crystal; symmetry; method; remark; highest Γ-point phonon frequency [cm⁻¹]
rhombohedral Cd4SnS4Se; R3m; PBEsol; without LO-TO splitting; 254
hexagonal Y2Fe3Al; P6_3/mmc; PBEsol; without LO-TO splitting; 304
rhombohedral RuRh2Co; R-3m; MACE-MPA-0 (machine-learned potential); without LO-TO splitting; 237
monoclinic Hf2PtAu; P2_1/m; PET-OMAD-S (machine-learned potential); without LO-TO splitting; 154
tetragonal Zr4PdAg; P4/mmm; PBEsol; without LO-TO splitting; 225
cubic SnPtGe; F-43m; PBEsol; without LO-TO splitting; 159
Ba3Au4Cu2; C2/m; MACE-MPA-0 (machine-learned potential); without LO-TO splitting; 137
hexagonal Mg3RhPt2In3; P-62m; PET-OMat-S (machine-learned potential); without LO-TO splitting; 245
trigonal Pd2AgSn2; P-3m1; PBEsol; without LO-TO splitting; 185
Sr3Mg2; P4/mmm; PET-OMAD-S (machine-learned potential); without LO-TO splitting; 167
tetragonal Co4PdAl5; P4/mmm; PBEsol; without LO-TO splitting; 412
trigonal Ga5AlN3As3; P31m; PBEsol; without LO-TO splitting; 559
hexagonal CaPt6B2; P6/mmm; PET-OMat-S (machine-learned potential); without LO-TO splitting; 620
monoclinic B4PAs2Sb; Cm; PET-MAD-S 1.6 (machine-learned potential); without LO-TO splitting; 743
monoclinic MnCoO4; C2/m; rVV10; "doubtful; without LO-TO splitting"; 584
La2RuFeSi4; Amm2; PBEsol; without LO-TO splitting; 446
tetragonal CaZn2Sn2; I4/mmm; PBEsol; without LO-TO splitting; 253
monoclinic CsZnInP2; C2/m; PET-OMat-S (machine-learned potential); without LO-TO splitting; 315
tetragonal BaRuRhP2; I-4m2; PET-MAD-S 1.6 (machine-learned potential); without LO-TO splitting; 373
tetragonal Hf3RuZn2; P4/mmm; MACE-MPA-0 (machine-learned potential); without LO-TO splitting; 152
orthorhombic ScPtGaAl; Cmc2_1; PBEsol; without LO-TO splitting; 335
tetragonal Ir5CoAl4; P4/mmm; PET-OMat-S (machine-learned potential); without LO-TO splitting; 424
hexagonal Au3Cu2Zn3; P-62m; PBEsol; without LO-TO splitting; 226
tetragonal CoAgAl; I4mm; PBEsol; without LO-TO splitting; 315